Simulation summary

Crystal & Symmetry & Case & Functional & Remark & Isotropic hyperfine interaction with the ²⁹Si nucleus [MHz] & Silicon-29 dipolar hyperfine coupling constant (A∥ − A_iso)/2 [MHz] \\
\hline
diamond cubic Si & Fd-3m & In on Si's site next to interstitial O, charge 0, spin 1/2, about Cs symmetry, nucleus: Si with 3 Si at 2.32 to 2.35 Å and 1 In at 2.53 Å, 3.79 Å from the atom with the most spin & PBEsol on HSE06 geometries & the isotropic part lacks core polarization & -30.2 & -11.1 \\